Calculated properties

Hf3S4Te2 in C2/m, no. 12 ((100)-plane biaxial strain: -1%) was studied in rVV10, where its lowest optical phonon at the zone centre (negative if imaginary) equals 47.92 cm⁻¹.

Within MACE-MPA-0 (machine-learned potential), MgP4O8 in P-1, no. 2 is found to have a lowest optical phonon at the zone centre (negative if imaginary) of -389.4 cm⁻¹.

Within optPBE-vdW, FeSi-type PtAl is found to have a lowest optical phonon at the zone centre (negative if imaginary) of 87.24 cm⁻¹.

HfCoNiSi3 in R3m (+1% biaxial strain in the (0001) plane) was studied in PET-OMAD-S (machine-learned potential), where its lowest optical phonon at the zone centre (negative if imaginary) equals 104.1 cm⁻¹.

Pb2GeTe2F2 in P-4m2, no. 115 (at the lattice parameters of Ba2GeTe2F2) was studied in PBEsol+SOC, where its lowest optical phonon at the zone centre (negative if imaginary) equals -62.07 cm⁻¹.

Within BEEF-vdW, TiLi2 in P6/mmm is found to have a lowest optical phonon at the zone centre (negative if imaginary) of 230.8 cm⁻¹.

BaCO3 in Imm2 was studied in DFT (r2SCAN), where its lowest optical phonon at the zone centre (negative if imaginary) equals 58.22 cm⁻¹.

YScSi in P4/nmm, no. 129 was studied in HSEsol, where its lowest optical phonon at the zone centre (negative if imaginary) equals 122.0 cm⁻¹.

Within DFT-PBEsol, KTlH2Br4 in I422, no. 97 is found to have a lowest optical phonon at the zone centre (negative if imaginary) of 29.11 cm⁻¹, a mean electronic relative permittivity of 3.833, a long-wavelength refractive index (mean over directions) of 1.958 and a birefringence (extraordinary less ordinary index) of -0.182.

Mg6NiPtPd4 in I4/mmm, no. 139 was studied in DFT (r2SCAN), where its lowest optical phonon at the zone centre (negative if imaginary) equals 83.06 cm⁻¹.

Within GFN1-xTB (tight binding), TiIr7 in Fm-3m, no. 225 is found to have a lowest optical phonon at the zone centre (negative if imaginary) of 84.19 cm⁻¹.

Al4NSb3 in I-42m, no. 121 (+4.5% [110] uniaxial strain) was studied in DFT-PBEsol, where its lowest optical phonon at the zone centre (negative if imaginary) equals 75.98 cm⁻¹.

Within optB88-vdW, hexagonal-diamond Ge in P63/mmc (+1.2% biaxial strain in the (11-20) plane) is found to have a lowest optical phonon at the zone centre (negative if imaginary) of 51.29 cm⁻¹.

Within DFT (LDA), YGe2 in P6/mmm, no. 191 (at the lattice parameters of YSi2) is found to have a lowest optical phonon at the zone centre (negative if imaginary) of -80.04 cm⁻¹.

Zr3In in P63/mmc, no. 194 was studied in DFT-PBEsol, where its lowest optical phonon at the zone centre (negative if imaginary) equals 83.79 cm⁻¹.

Within PET-OMat-S (machine-learned potential), Sr3STe2 in I4/mmm, no. 139 is found to have a lowest optical phonon at the zone centre (negative if imaginary) of 42.65 cm⁻¹.

Within DFT (r2SCAN), La2Rh2Ag in P2/m, no. 10 ((001)-plane biaxial strain: +1.2%) is found to have a lowest optical phonon at the zone centre (negative if imaginary) of 40.97 cm⁻¹.

rhombohedral ScCuO2 was studied in DFT-PBEsol, where its lowest optical phonon at the zone centre (negative if imaginary) equals 131.6 cm⁻¹, its mean lattice thermal conductivity at 300 K equals 15.70 W/(m K), its lattice thermal conductivity across the c axis at 300 K equals 14.81 W/(m K), its lattice thermal conductivity along the c axis at 300 K equals 17.46 W/(m K) and its mean lattice thermal conductivity at 300 K with a single isotope of each element equals 15.88 W/(m K).

LiCo2P2 in I4/mmm was studied in DFT-PBEsol, where its lowest optical phonon at the zone centre (negative if imaginary) equals 214.9 cm⁻¹.

Ca4Cu3AuGa2 in Cm, no. 8 ((001)-plane biaxial strain: +2%, cell clamped out of plane) was studied in DFT-PBEsol, where its lowest optical phonon at the zone centre (negative if imaginary) equals 57.83 cm⁻¹.

Within CHGNet 0.3.0 (machine-learned potential), BaNi2P2 in I4/mmm, no. 139 ((001)-plane biaxial strain: +3.6%) is found to have a lowest optical phonon at the zone centre (negative if imaginary) of 61.60 cm⁻¹.

Within DFT-PBEsol, rock-salt ScS in Fm-3m (+3.6% uniaxial strain along [110], other dimensions held) is found to have a lowest optical phonon at the zone centre (negative if imaginary) of 287.8 cm⁻¹.

Within spline MEAM (force field), open-framework Si (Si24) is found to have a lowest optical phonon at the zone centre (negative if imaginary) of 68.05 cm⁻¹.

Within PBEsol+D3(BJ), Rb2AgAlI6 in Fm-3m, no. 225 is found to have a lowest optical phonon at the zone centre (negative if imaginary) of -41.39 cm⁻¹.